DFT results

gaseous CH2=CF, name: 1-fluorovinyl radical; ωB97M-V//ωB97X-D3(BJ) (remark: spin-contaminated); C 2p character of the orbital vacated on vertical ionization: 58 %; C 2s character of the orbital vacated on vertical ionization: 15 %; F 2p character of the orbital vacated on vertical ionization: 15 %; H 1s character of the orbital vacated on vertical ionization: 8 %; share of the vertical-ionization hole orbital not accounted for by the isolated atoms' occupied shells: 4 %; root-mean-square (RMS) radius of the orbital from which the electron is removed in vertical ionization: 1.3 Å
gaseous Al(EtCp)Me2, name: (ethylcyclopentadienyl)dimethylaluminium; ωB97M-V//ωB97X-D3(BJ); C 2p character of the orbital vacated on vertical ionization: 91 %; C 2s character of the orbital vacated on vertical ionization: 4 %; root-mean-square (RMS) radius of the orbital from which the electron is removed in vertical ionization: 2.3 Å
gaseous Ir(C5Me5)(cod), name: (1,5-cyclooctadiene)(pentamethylcyclopentadienyl)iridium; ωB97M-V//ωB97X-D3(BJ); C 2p character of the orbital vacated on vertical ionization: 74 %; Ir 5d character of the orbital vacated on vertical ionization: 13 %; H 1s character of the orbital vacated on vertical ionization: 9 %; root-mean-square (RMS) radius of the orbital from which the electron is removed in vertical ionization: 2.4 Å
gaseous Al(C5Me5)Me2, name: dimethyl(pentamethylcyclopentadienyl)aluminium; ωB97M-V//ωB97X-D3(BJ); C 2p character of the orbital vacated on vertical ionization: 88 %; H 1s character of the orbital vacated on vertical ionization: 8 %; root-mean-square (RMS) radius of the orbital from which the electron is removed in vertical ionization: 2.2 Å
gaseous dmp, name: 3-dimethylaminopropyl radical; ωB97M-V//ωB97X-D3(BJ); C 2p character of the orbital vacated on vertical ionization: 81 %; H 1s character of the orbital vacated on vertical ionization: 12 %; N 2p character of the orbital vacated on vertical ionization: 6 %; root-mean-square (RMS) radius of the orbital from which the electron is removed in vertical ionization: 1.6 Å
gaseous HfCp(OMe)3, name: (cyclopentadienyl)trimethoxohafnium; ωB97M-V//ωB97X-D3(BJ); C 2p character of the orbital vacated on vertical ionization: 71 %; O 2p character of the orbital vacated on vertical ionization: 20 %; root-mean-square (RMS) radius of the orbital from which the electron is removed in vertical ionization: 2.2 Å
gaseous C(OH), name: hydroxocarbon; ωB97M-V//ωB97X-D3(BJ); C 2p character of the orbital vacated on vertical ionization: 82 %; O 2p character of the orbital vacated on vertical ionization: 8 %; H 1s character of the orbital vacated on vertical ionization: 5 %; root-mean-square (RMS) radius of the orbital from which the electron is removed in vertical ionization: 1.2 Å
gaseous MnMe(CO)2, name: dicarbonyl(methyl)manganese; ωB97M-V//ωB97X-D3(BJ); C 2p character of the orbital vacated on vertical ionization: 37 %; Mn 3d character of the orbital vacated on vertical ionization: 36 %; O 2p character of the orbital vacated on vertical ionization: 18 %; Mn 4s character of the orbital vacated on vertical ionization: 5 %; root-mean-square (RMS) radius of the orbital from which the electron is removed in vertical ionization: 1.9 Å
gaseous IrCp2, name: bis(cyclopentadienyl)iridium; ωB97M-V//ωB97X-D3(BJ); C 2p character of the orbital vacated on vertical ionization: 52 %; Ir 5d character of the orbital vacated on vertical ionization: 44 %; root-mean-square (RMS) radius of the orbital from which the electron is removed in vertical ionization: 2.1 Å
gaseous GaEt2Cl, name: chlorodiethylgallium; ωB97M-V//ωB97X-D3(BJ); C 2p character of the orbital vacated on vertical ionization: 66 %; H 1s character of the orbital vacated on vertical ionization: 11 %; Cl 3p character of the orbital vacated on vertical ionization: 10 %; Ga 4p character of the orbital vacated on vertical ionization: 8 %; root-mean-square (RMS) radius of the orbital from which the electron is removed in vertical ionization: 2.3 Å
gaseous NbMe5, name: pentamethylniobium; ωB97M-V//ωB97X-D3(BJ); C 2p character of the orbital vacated on vertical ionization: 63 %; Nb 4d character of the orbital vacated on vertical ionization: 24 %; H 1s character of the orbital vacated on vertical ionization: 6 %; C 2s character of the orbital vacated on vertical ionization: 4 %; root-mean-square (RMS) radius of the orbital from which the electron is removed in vertical ionization: 2.0 Å
gaseous SiMe3(CH2Ph), name: (benzyl)trimethylsilane; ωB97M-V//ωB97X-D3(BJ); C 2p character of the orbital vacated on vertical ionization: 91 %; root-mean-square (RMS) radius of the orbital from which the electron is removed in vertical ionization: 2.2 Å
gaseous SiMe3(vinyl), name: vinyltrimethylsilane; ωB97M-V//ωB97X-D3(BJ); C 2p character of the orbital vacated on vertical ionization: 93 %; root-mean-square (RMS) radius of the orbital from which the electron is removed in vertical ionization: 1.9 Å
gaseous GaMe2(O2CH), name: (formato)dimethylgallium; ωB97M-V//ωB97X-D3(BJ); C 2p character of the orbital vacated on vertical ionization: 77 %; Ga 4p character of the orbital vacated on vertical ionization: 10 %; H 1s character of the orbital vacated on vertical ionization: 6 %; root-mean-square (RMS) radius of the orbital from which the electron is removed in vertical ionization: 1.9 Å